{"formula": "rhombohedral LaAlO3", "sg": "R-3c", "case": "Ca on La's site next to a vacancy of Al", "xc": "HSE06", "remark": "the host may rearrange around Ca_La–v_Al(+1); a lower state of Ca_La–v_Al(+1) may be missing; a level of Ca_La–v_Al may be missing; shallow levels aren't counted", "most positive stable charge state [e]": 1}